all-amorphous Al2O3-on-In3GaZn2O8 stack, Al atom (bonded to 3 O at 1.74 to 1.80 Å and 1 N at 1.80 Å; bonded to the added N; 0.4 Å into the amorphous Al2O3 from the interface) at an O vacancy with added N (charge -1; 0.1 Å into the amorphous In3GaZn2O8 from the interface) in a stack
functional: r²SCAN ΔSCF on HSE06 geometries
remark: atoms' shifts narrowly missed their lab check; one small model of the interface; the frozen core made Al's shifts 12% off in test molecules
core-level Al 2p binding-energy shift (relative to the mean line inside the amorphous Al2O3 without the defect): -0.99 eV

sapphire (aluminium oxide), pair made of a Ca substitutional on Al and a F substitutional on O, charge -2, atom: Al with 1 F at 1.79 Å and 5 O at 1.89 to 2.02 Å, 1.8 Å from the defect
functional: r²SCAN ΔSCF
remark: such values missed their lab check, which had only other elements
core-level Al 2p binding-energy shift (relative to the perfect crystal): -1.13 eV
initial-state part of the Al 2p shift (relative to the perfect crystal): -0.57 eV
final-state (screening) part of the Al 2p shift (relative to the perfect crystal): -0.56 eV

amorphous Al2O3 on amorphous SiO2, Al atom (bonded to 4 O at 1.73 to 1.85 Å; 2.3 Å from the defect's centre; 3.6 Å into the amorphous Al2O3 from the interface) at an O vacancy (charge 0; 5.2 Å into the amorphous Al2O3 from the interface) in a stack
functional: HSE06 ΔSCF
remark: atoms' shifts narrowly missed their lab check; one small model of the interface; the frozen core made Al's shifts 12% off in test molecules
core-level Al 2p binding-energy shift (relative to the mean line inside the amorphous Al2O3 without the defect): 0.02 eV

aluminium nitride (AlN), pair made of a Be substitutional on Al and a vacant N site, charge +2, atom: Al with 4 N at 1.82 to 2.22 Å, 2.6 Å from the defect
functional: r²SCAN ΔSCF
remark: such values missed their lab check, which had only other elements
core-level Al 2p binding-energy shift (relative to the perfect crystal): 1.35 eV
initial-state part of the Al 2p shift (relative to the perfect crystal): 1.33 eV
final-state (screening) part of the Al 2p shift (relative to the perfect crystal): 0.02 eV

tetragonal strontium titanium oxide, pair made of an Al substitutional on Ti and a Nb substitutional on Ti, charge 0, atom: Al with 6 O at 1.92 to 1.93 Å, part of the defect
functional: r²SCAN ΔSCF
remark: such values missed their lab check, which had only other elements
core-level Al 2p binding-energy shift (relative to Al on Ti's site at charge -1): 0.01 eV
initial-state part of the Al 2p shift (relative to Al on Ti's site at charge -1): -0.01 eV
final-state (screening) part of the Al 2p shift (relative to Al on Ti's site at charge -1): 0.02 eV

all-amorphous Al2O3-on-InGa3Zn2O8 stack, Al atom (bonded to 5 O at 1.80 to 1.90 Å; bonded to the added O; 2.7 Å into the amorphous Al2O3 from the interface) at interstitial O (charge -2; 2.8 Å into the amorphous Al2O3 from the interface) in a stack
functional: PBEsol ΔSCF on HSE06 geometries
remark: atoms' shifts narrowly missed their lab check; one small model of the interface; includes a wider rearrangement of the stack; the frozen core made Al's shifts 12% off in test molecules
core-level Al 2p binding-energy shift (relative to the same atom without the defect): -1.45 eV
initial-state part of the Al 2p shift (relative to the same atom without the defect): -1.38 eV
final-state (screening) part of the Al 2p shift (relative to the same atom without the defect): -0.07 eV

Al2O3 layer on the (0001) surface of Al0.25Ga0.75N, Al atom (bonded to 3 N at 1.90 to 1.99 Å and 1 Ga at 2.72 Å; 1.8 Å from the defect's centre; 3.7 Å into the Al0.25Ga0.75N from the interface at the Ga face (0001) of Al0.25Ga0.75N) at an N vacancy (charge -1; 4.0 Å into the Al0.25Ga0.75N from the interface at the Ga face (0001) of Al0.25Ga0.75N) in a stack
functional: PBEsol ΔSCF on HSE06 geometries
remark: atoms' shifts narrowly missed their lab check; one small model of the interface; the glass has partly ordered; the frozen core made Al's shifts 12% off in test molecules
core-level Al 2p binding-energy shift (relative to the same atom without the defect): -0.49 eV
initial-state part of the Al 2p shift (relative to the same atom without the defect): 0.07 eV
final-state (screening) part of the Al 2p shift (relative to the same atom without the defect): -0.56 eV